Computed values

Within r2SCAN with spin–orbit coupling, Fe7Co (C2/m) is found to have an anisotropy constant K of 0.29 MJ/m³, a MAE of 0.021 meV per magnetic atom, a μ₀H_a of 0.28 T, a magnetic hardness parameter κ of 0.24 and a theoretical maximum energy product of 512 kJ/m³.
Holes in Ba3SrBi2O9 (P-3m1) was studied in HSE06 with spin–orbit coupling, where its Seebeck coefficient at 900 K and a carrier concentration of 1e+18 cm⁻³ equals 862 uV/K, its Seebeck coefficient at 900 K and a carrier concentration of 1e+19 cm⁻³ equals 671 uV/K, its Seebeck coefficient at 900 K and a carrier concentration of 1e+20 cm⁻³ equals 473 uV/K and its Seebeck coefficient at 900 K and a carrier concentration of 1e+21 cm⁻³ equals 275 uV/K.
Within HSE06 with spin–orbit coupling, holes in Sr2AuP (P21/m) is found to have a Seebeck coefficient at 600 K and a carrier concentration of 1e+18 cm⁻³ of 688 uV/K, a Seebeck coefficient at 600 K and a carrier concentration of 1e+19 cm⁻³ of 491 uV/K, a Seebeck coefficient at 600 K and a carrier concentration of 1e+20 cm⁻³ of 299 uV/K and a Seebeck coefficient at 600 K and a carrier concentration of 1e+21 cm⁻³ of 137 uV/K.
Within r2SCAN+rVV10 shifted to the HSE06 gap, Cs8Br3Cl4 (C2/m) is found to have a calculated E_onset − E_g of 0.20 eV, a lowest photon energy with direct absorption coefficient α_dir ≥ 10 μm⁻¹ of 0.93 eV, a direct absorption coefficient at 589 nm of 4.7 per μm and an ideal PCE at 0.5 μm absorber thickness (direct transitions only) of 12.6 %.
Within r²SCAN, LaMoO4Br (Pc) is found to have a m_pol (holes) of 4.3 m_e.
Within r²SCAN, TbPt2Ge2 (P4/nmm) is found to have a position of the lowest plasmon resonance of 16.02 eV.
CsAu2AsS4 (I222) was studied in r2SCAN+rVV10, where its Au quadrupolar coupling constant C_Q (absolute value) equals 644 MHz and its highest zero-field quadrupole resonance frequency of the Au nuclei equals 325 MHz.
Electrons in the conduction band of Ru2TiGe (Fm-3m) was studied in HSE06 with spin–orbit coupling, where its peak relaxation-time-normalized power factor at 300 K equals 37 ×10¹⁰ W/(m K² s), its peak relaxation-time-normalized power factor at 600 K equals 85 ×10¹⁰ W/(m K² s) and its peak relaxation-time-normalized power factor at 900 K equals 110 ×10¹⁰ W/(m K² s).